Computed values

weberite-type La3TaO7(110) surface, a half-occupied layer of O termination above O, from the bulk band edges by HSE06 → E_vac − E_VBM 6.35 eV
Ba4MgSi2N6(001) surface [Fddd], Ba termination above Ba and 2 N, from the bulk band edges by r2SCAN (remark: The ionisation energy lies outside the usual range, so it may be wrong) → E_vac − E_VBM 1.34 eV
Ba3NiSb2O9(10-10) surface [P63/mmc], a half-occupied layer of Ba2Ni2 termination above O, from the bulk band edges by r²SCAN+U → E_vac − E_VBM 5.08 eV
In4AsP3 [P-43m], (100) surface, ending in half a plane of AsP over 2 In, from the bulk band edges by HSE06 → E_vac − E_VBM 5.51 eV
RbZn4(BO3)3 [P2/c], (101) surface, ending in 2 O over Zn and B, from the bulk band edges by HSE06 → E_vac − E_VBM 7.58 eV
BiGaAl2O6(100) surface [C2/c], AlO2 termination above O, from the bulk band edges by HSE06 → E_vac − E_VBM 7.52 eV
indium sesquioxide(001) surface [Pbcn], a half-occupied layer of O termination above O and In, from the bulk band edges by HSE06 → E_vac − E_VBM 7.75 eV; vs expt.: In2O3 (Ia-3): ionisation energy 8.15 eV
BaGa2O(BO3)2 [R32], (10-14) surface, ending in O over Ga, O and O, from the bulk band edges by r2SCAN → E_vac − E_VBM 6.39 eV
LiBa2Cu3O6(001) surface [Fmmm], 2 Ba termination above 2 O, from the bulk band edges by HSE06 (remark: The ionisation energy lies outside the usual range, so it may be wrong) → E_vac − E_VBM 1.31 eV
AgPdRhO4(110) surface [Imma], a half-occupied layer of Ag termination above 2 O, from the bulk band edges by r2SCAN → E_vac − E_VBM 5.19 eV
lanthanum(III) molybdate(010) surface [C2/c], 2 O termination above 4 O, from the bulk band edges by HSE06 → E_vac − E_VBM 8.84 eV
lanthanum monosilicate(10-1) surface [P21/c], O termination above O and La, from the bulk band edges by HSE06 → E_vac − E_VBM 7.24 eV
Pb3ZrTi2O9 [Pmm2], (100) surface, ending in ZrTi2O6 over Pb3O3, from the bulk band edges by r2SCAN → E_vac − E_VBM 5.36 eV
KLi2BO3(010) surface [Pnma], Li termination above O, from the bulk band edges by HSE06 → E_vac − E_VBM 5.91 eV
CaCO3 [P321], (10-12) surface, ending in O over CaCO, from the bulk band edges by r2SCAN → E_vac − E_VBM 6.56 eV
BaZrO3 [I4/mcm], (001) surface, ending in ZrO2 over BaO, from the bulk band edges by r2SCAN → E_vac − E_VBM 5.70 eV
BaSbO2Cl(130) surface [Cmcm], Cl termination above SbO2, from the bulk band edges by HSE06 → E_vac − E_VBM 5.53 eV
calcium indium oxide(311) surface [Fd-3m], a half-occupied layer of In termination above 3 O, from the bulk band edges by r2SCAN → E_vac − E_VBM 5.85 eV
CaFe2O4-type BaGd2O4(001) surface, O termination above O and Ba, from the bulk band edges by r2SCAN → E_vac − E_VBM 4.90 eV
barium titanium oxide(010) surface [C2221], 2 O termination above Ba2Ti2O2, from the bulk band edges by r2SCAN → E_vac − E_VBM 4.95 eV
Cs2NaAl3F12 [R-3m], (01-12) surface, ending in half a plane of F over F, from the bulk band edges by HSE06 → E_vac − E_VBM 10.31 eV
AgAlTeSe(010) surface [Cc], AgTe termination above AlSe, from the bulk band edges by HSE06 → E_vac − E_VBM 5.92 eV
sodium magnesium trifluoride(100) surface [Pnma], 2 F termination above Na, from the bulk band edges by r2SCAN → E_vac − E_VBM 9.39 eV
nowackiite (Cu6Zn3As4S12), (10-11) face, AsS termination above As, from the bulk band edges by HSE06 → E_vac − E_VBM 6.17 eV
Mg2ZnSeS2 [Cmc21], (100) surface, ending in S over Mg, from the bulk band edges by HSE06 → E_vac − E_VBM 6.83 eV
Ti2Si2O7 [C2/m], (001) surface, ending in Si over O, from the bulk band edges by HSE06 → E_vac − E_VBM 5.73 eV
ordered Hg0.25Cd0.75Se(100) surface [P-43m], Hg (out of HgCd) termination above 2 Se, from the bulk band edges by HSE06 → E_vac − E_VBM 5.96 eV
Zn2GeAs4(100) surface [Pnma], As termination above Zn2GeAs, from the bulk band edges by r2SCAN → E_vac − E_VBM 5.04 eV
YCuHfS4(001) surface [Imma], Cu termination above 2 S, from the bulk band edges by r2SCAN → E_vac − E_VBM 5.10 eV
Mg2V2O7 [P-1], (01-1) surface, ending in O over O, from the bulk band edges by r2SCAN → E_vac − E_VBM 8.59 eV
Gd2GeO5(001) surface [Pnma], O termination above Gd, from the bulk band edges by HSE06 → E_vac − E_VBM 6.38 eV
FeSi-type osmium monosilicide(111) surface, Os termination above 3 Si, from the bulk band edges by r2SCAN → E_vac − E_VBM 4.83 eV